First-principles data

According to DFT (PBE), CrAgCs2Cl6 (P-3m1) has a mean atomic volume of 31 A^3/atom.